Li2TlSbF6 (R3) by rev-vdW-DF2 => total magnetic moment per atom 0.00 μB/atom
orthorhombic Ca2C3 (Pnnm) by r2SCAN => total magnetic moment per atom 0.00 μB/atom
CaCdS2 (R-3m) by r2SCAN+rVV10 => total magnetic moment per atom 0.00 μB/atom
K3Cd2IrO6 (C2/m) by r2SCAN (remark: the magnetic order is undecided) => total magnetic moment per atom 0.00 μB/atom